DFT results

Sc<sub>2</sub>NiCu<sub>6</sub>(001) surface (No. 12), 11.2 Å thick / r2SCAN+rVV10 / E<sub>vac</sub> − E<sub>F</sub>: 3.6 eV
Fe<sub>4</sub>Co<sub>3</sub>PtNi<sub>2</sub>(010) surface (No. 38), 7.2 Å thick / r2SCAN / E<sub>vac</sub> − E<sub>F</sub>: 4.6 eV
Nb2V3Al (P63/mmc), (10-10) surface, 4.2 Å film / r2SCAN / E<sub>vac</sub> − E<sub>F</sub>: 3.6 eV
Zr<sub>2</sub>Co<sub>2</sub>Sn(100) surface (No. 65), 7.7 Å thick / LDA / E<sub>vac</sub> − E<sub>F</sub>: 3.7 eV